## Al3In2GaSe6 (space group Cm, no. 8)
HSE06+D3 results
energy of mixing from In5GaSe6 and Al5GaSe6 in the Cm structure: -8.836 meV/atom